Simulation summary

HSE predicts that Ta₂YbO₆ [P-31m] has a theoretical E_g (direct) of 1.32 eV.

r²SCAN+rVV10 predicts that NbO2Cl [Cmcm] has an E_f of -2.52 eV/atom.

HSE predicts that NbOF₃ [I4] has a theoretical bandgap of 5.79 eV.

r²SCAN predicts that TlGdTe2 [R-3m] has a theoretical E_g (direct) of 1.02 eV.